Simulation summary

the gas-phase dissociative electron attachment e⁻ + VO(OH)2 → V(OH)2⁻ + O by CCSD(T)//ωB97X-D3(BJ) (remark: not checked against measurements; some of this molecule's thresholds have a large triples correction; a ground state's spin is unsure) -> thermochemical threshold E$_{th}$(0 K) 6.04 eV
dissociative (e,2e) ionization of gas-phase ZrCl$_3$(NH$_2$) to NH$_2$⁺ and neutral ZrCl$_3$ by ωB97M-V//ωB97X-D3(BJ) (remark: not checked against measurements) -> thermochemical threshold E$_{th}$(0 K) 15.34 eV
gas-phase dissociative electron attachment e⁻ + Al(CH2tBu)Cl2 → AlCl2 + CH2tBu⁻ by PBE0-D3(BJ)//ωB97X-D3(BJ) (remark: not checked against measurements) -> thermochemical threshold E$_{th}$(0 K) 3.33 eV
gas-phase DEA pathway from GeH$_3$(NH$_2$) to the fragment anion NH$_2$⁻ and its neutral counterpart GeH$_3$ by B2GP-PLYP-D3(BJ)//ωB97X-D3(BJ) (remark: not checked against measurements) -> thermochemical threshold E$_{th}$(0 K) 2.89 eV